{"compound": "orthorhombic CdZnSeO", "space_group": "I2₁2₁2₁, #24", "method": "MACE-MPA-0 (machine-learned potential)", "remark": "without LO-TO splitting", "highest zone-center phonon frequency [cm⁻¹]": 409}
{"compound": "GePb3", "space_group": "P-4m2", "method": "DFT (PBE)", "remark": "without LO-TO splitting", "highest zone-center phonon frequency [cm⁻¹]": 160}
{"compound": "monoclinic Se₂S", "space_group": "C2, #5", "system": "ε_biax = -3% in the (001) plane, all other strains zero", "method": "PBE+D3(BJ)", "remark": "without LO-TO splitting", "highest zone-center phonon frequency [cm⁻¹]": 302}
{"compound": "trigonal Cd₃S₂Se", "space_group": "P3m1, #156", "system": "-3% equibiaxial strain in (0001)", "method": "Stillinger-Weber (force field)", "remark": "without LO-TO splitting", "highest zone-center phonon frequency [cm⁻¹]": 385}